First-principles data

formula  system  theory  remark  W 4f7/2 XPS peak position on a Fermi-referenced binding-energy scale calibrated with one measured line [eV]  W 4f7/2 chemical shift referenced to the substrate's own W 4f7/2 line [eV]  W 4f7/2 XPS shift due to initial-state effects, measured from the substrate's own peak [eV]  final-state contribution to the W 4f7/2 core-level shift relative to the substrate peak [eV]
uncovered (110) face of tungsten  surface W atom (bonded to H and 10 W, and to C of the adsorbate; level with the adsorbate-free surface's top heavy atom) beside intact adsorbed acetylacetone (enol), adsorbate coverage of 0.88 per nm²  r2SCAN ΔSCF on r2SCAN+rVV10 geometries  its lab check passed, but had no case like this  31.28  -0.11  0.04  -0.15